{"compound": "tetragonal InSe(1 2 0) slab", "space_group": "P42/m, tetragonal", "method": "r2SCAN+rVV10", "remark": "may be polar", "surface energy per unit area [J m⁻²]": 0.5}
{"compound": "monoclinic SnVO3F", "space_group": "C2/c, monoclinic", "method": "r2SCAN+rVV10", "mean atomic volume [Å3/atom]": 12}
{"compound": "monoclinic CaMg5Bi3", "space_group": "C2/c, monoclinic", "method": "DFT (r2SCAN)", "ΔEf [eV per atom]": -0.4}
{"compound": "cubic YZn11", "space_group": "Pm-3m, cubic", "method": "DFT (r2SCAN)", "mean atomic volume [Å3/atom]": 16}